{"formula": "Ti2PdS6", "sg": "P-1, no. 2", "case": "two-dimensional (2D) nanosheet, layer count 1", "xc": "rVV10", "formation energy [eV/atom]": -0.88}